{"formula": "zinc-blende cadmium telluride", "sg": "F4̄3m", "case": "Siᵢ defect", "xc": "r2SCAN+rVV10", "remark": "the guest may have taken a host atom's site", "net atomic charge of Si from Bader analysis, defect charge state +4 [e]": 0.83}